## RuCl2F6 in #148
rev-vdW-DF2 results
heat of formation: -1.35 eV/atom

## PdNiIn2Bi in #156
HSE06 results
remark: doubtful: it includes the strain energy of another functional's geometry
heat of formation: -0.27 eV/atom

## La3YAu4Sn4 in C2/m
PET-OMat-S (machine-learned potential) results
heat of formation: -0.83 eV/atom

## Pb5SSe2Te2 in #160
MACE-MPA-0 (machine-learned potential) results
heat of formation: -0.50 eV/atom

## NiTiO3 in #148
PBEsol results
heat of formation: -2.16 eV/atom
lab value: NiTiO3 (trigonal): formation enthalpy -1202.1 kJ/mol (298 K)

## GaAlTe3 in #36
r2SCAN+D3(BJ) results
heat of formation: -0.42 eV/atom

## Ru9Al in #187
SevenNet-0 (machine-learned potential) results
heat of formation: -0.01 eV/atom

## KAuSe2O8 in P-1
LDA results
remark: doubtful: it includes the strain energy of another functional's geometry
heat of formation: -0.59 eV/atom

## Mn9Cd3CN2 in #164
PBEsol results
heat of formation: -0.07 eV/atom

## Ti3MoCo2Si3 in #38
HSE06 results
heat of formation: -0.65 eV/atom

## IrTeF in #156
SCAN+rVV10 results
heat of formation: -0.71 eV/atom

## W5S8 in #12
LDA results
remark: doubtful: it includes the strain energy of another functional's geometry
heat of formation: -0.80 eV/atom